Calculations on the O atom (of those within 4 Å) whose 1s level changes most at an O vacancy (charge 0) in amorphous InGaZnO4 quenched at 270 K/ps with r²SCAN with half a core hole (remark: such values missed their lab check; a learned potential made the glass; some sites aren't minima in HSE06; some sites include a lasting rearrangement of the glass) yield an onset of the O K-edge absorption (where the cross-section reaches 0.25 Mb, with 1 eV broadening, calibrated to ZnO's measured peak, mean over 16 sites) of 531.53 eV, an onset of the O K-edge absorption (where the cross-section reaches 0.25 Mb, with 1 eV broadening, calibrated to ZnO's measured peak, lowest of 16 sites) of 530.65 eV, an onset of the O K-edge absorption (where the cross-section reaches 0.25 Mb, with 1 eV broadening, calibrated to ZnO's measured peak, highest of 16 sites) of 532.44 eV, a scatter (1σ) of the onset of the O K-edge absorption (over 16 sites) of 0.57 eV, a centroid of the O K-edge absorption (over 528 to 548 eV, with 1 eV broadening, calibrated to ZnO's measured peak, mean over 16 sites) of 538.73 eV and a centroid of the O K-edge absorption (over 528 to 548 eV, with 1 eV broadening, calibrated to ZnO's measured peak, lowest of 16 sites) of 538.37 eV.